First-principles data

N on C's site next to O on C's site in C in Fd-3m (charge 0, Cs symmetry) was studied in RPBE at r2SCAN's lattice, where its mean distance from O to 2 C neighbours (for the defect's O) equals 1.411 Å and its mean distance from N to 3 C neighbours (for the defect's N) equals 1.451 Å.

Within ωB97M-V/C-PCM//B3LYP-D4, Si–H oxidation in Si(SiH$_3$)$_2$(OH)–H (Si cluster model) by H$_2$SO$_5$(aq) (3 further explicit H2O molecules, [etchant] 1 M, preassociated, alternative path, one-step oxidation pathway) (remark: this method missed its lab check; probably too high, as this functional overestimates saddles with a long O-O bond) is found to have a Gibbs energy barrier at 25 °C (largest rise from the reactants or any minimum reached first) of 133.0 kJ/mol.

Within HSE06 on r2SCAN geometries, an O atom (bonded to 1 In and 3 Zn at 1.93 to 2.15 Å) in amorphous indium-zinc oxide (2:1 In:Zn) (pristine, quenched model 3) (remark: such values missed their lab check; a learned potential made the glass) is found to have a quadrupole coupling C_Q of ¹⁷O of -1.56 MHz.

the monocation [Sn(C$_2$H$_7$NO)(OH)(H$_2$O)]⁺ in water solution (distorted seesaw, singlet, ligand bound by 1 alcohol OH and 1 amine N, protonated at coordinated alcohol O; ligand, in any protonation state: ethanolamine) was studied in ωB97M-V/SMD//B3LYP-D4 with no outer waters, where its Wiberg bond order from Sn to the ligand's amine N equals 0.44, its Wiberg bond order from Sn to the ligand's alcohol OH equals 0.21, its Wiberg bond order from Sn to hydroxide equals 0.66 and its Wiberg bond order from Sn to water equals 0.22.